DFT results

With r2SCAN+rVV10, we obtain for Fe2BiRbO5 in Pbcn a magnetic moment per atom of 0.0 μB per atom.
Calculations on ZnRh2Mn in Fm-3m with r2SCAN meta-GGA yield a mean atomic volume of 14 Å3/atom.
Calculations on Fe2CoNiSr4O12 in R3m with r2SCAN meta-GGA yield a mean atomic volume of 11 Å3/atom.
Calculations on Y6RhTe2 in P-62m with GGA-PBE yield a mass density of 6.08 g/cm^3, an energy above the convex hull of competing phases of 7 meV atom⁻¹, a cohesive energy per atom of 4.80 eV/atom and a density of states at the Fermi energy of 1.10 per eV per atom.
Calculations on LiLaC2N4 in C2/c with r2SCAN meta-GGA yield a mean atomic volume of 12 Å3/atom.
Calculations on Pt3IrHf4Si4 in Pm (treated as non-magnetic) with r2SCAN meta-GGA yield a mean atomic volume of 16 Å3/atom.
Calculations on AlCaGeH in R-3m with HSE06 hybrid DFT yield a calculated minimum direct energy gap of 1.26 eV.
Calculations on Mn7Br13 in P1 with r2SCAN+U+rVV10 yield a maximum on-site magnetic moment of 4.54 Bohr magnetons, a saturation magnetic polarisation J_s of 0.52 T and an energy of the lowest non-ferromagnetic order relative to the ferromagnetic state of -12 meV per magnetic atom.
With PBEsol+U, of the electrons alone, at long wavelengths, we obtain for spinel Cr2CdS4 a refractive index n of 3.058 and a birefringence δ of 0.000. In the lab, Cr2CdS4 (Fd-3m) shows a refractive index of 2.97 (polycrystal, at 1500 nm, hot-pressed).
With GGA-PBEsol, we obtain for Hf2ThYN5 in Cm a formation energy per atom of -1.7 eV/atom.
With HSE06 hybrid DFT, we obtain for tetragonal AgCsCl2 a calculated minimum direct energy gap of 3.99 eV and a mass density of 3.96 g/cm^3.
Calculations on Gd3Mn3Cl in P-6m2 with GGA-PBE yield a magnetic moment per atom of 3.2 μB per atom.
With HSE06 hybrid DFT, we obtain for Cs2SiF6 in Fm-3m a calculated band gap E_g of 9.1 eV.
With HSE06 hybrid DFT, we obtain for PdRb2ClF3 in P1 a calculated minimum direct energy gap of 4.03 eV.
Calculations on trigonal K2SiH6 with r2SCAN meta-GGA yield a mass density of 1.69 g/cm^3, an energy above the convex hull of competing phases of 18 meV atom⁻¹ and a cohesive energy per atom of 2.50 eV/atom.
With r2SCAN meta-GGA, we obtain for VMg2O3 in Cm a calculated band gap E_g of 1.6 eV.